HSEsol run on Hf3NiGe2 (space group Pnma), (100) surface, 15.9 Å film finished: calculated VBM–CBM gap = 0.00 eV
r2SCAN+SOC run on (11-20) rhombohedral TaMoN surface (space group R3m), thickness t = 7.4 Å (remark: doubtful: it includes the strain energy of another functional's geometry) finished: E_surf = 2.84 J m⁻²
HISS run on orthorhombic Pt3AgCu2Al2 (space group Pmmm), neutral Cu on the Al site, 32-atom supercell finished: average DOS within approximately ±0.4 eV of the Fermi level = 0.190 states/eV per atom
r2SCAN+D3(BJ) run on tetragonal K2AuBr4 (space group P4/mmm), neutral vacant Au site, 28-atom supercell finished: average DOS within approximately ±0.4 eV of the Fermi level = 0.275 states/eV per atom
r2SCAN meta-GGA run on (100) tetragonal ScRhPtIn surface (space group I-4m2), thickness t = 8.5 Å finished: average DOS within approximately ±0.2 eV of the Fermi level = 0.402 states/eV per atom
DFT (PBEsol) run on (100) tetragonal SmMnSi surface (space group P4/nmm), thickness t = 3.9 Å finished: WF = 2.86 eV
PBEsol+DMFT run on Ti2CrCN2 (space group Immm), neutral Cr-on-Ti antisite, 30-atom cell finished: maximum long-time d-shell magnetic moment in the paramagnetic phase = 2.167 μB, largest unscreened (instantaneous) d-shell local moment = 2.635 μB
WC run on Co2Al3Ga (space group Pn-3m) finished: calculated VBM–CBM gap = 0.00 eV
DFT (PBEsol) run on (11-20) trigonal BaNbRhO6 surface (space group P312), thickness t = 10.5 Å (remark: doubtful: the cells may be in different spin or electronic states, so their differences needn't come from the stated change) finished: ionization energy = 5.86 eV
PET-MAD-S 1.6 (machine-learned potential) run on hexagonal CaY3 (space group P-6m2), Sr incorporated on the Y sublattice (next to 12 Y), 1 of 27 replaced finished: ΔE_sub = 0.78 eV
DFT-LDA run on (10-11) rhombohedral Sc2Te3 surface (space group R-3c), thickness t = 8.9 Å (remark: doubtful: it includes the strain energy of another functional's geometry) finished: E_surf = 0.84 J m⁻²
PET-OMat-S (machine-learned potential) run on tetragonal LaPd2GeSb (space group P4/nmm) finished: second-order elastic constant C44 = 32.15 GPa, ν_VRH = 0.360, polycrystalline longitudinal sound velocity = 4.025 km/s, polycrystalline shear wave velocity = 1.880 km/s, Debye temperature (elastic) = 226.8 K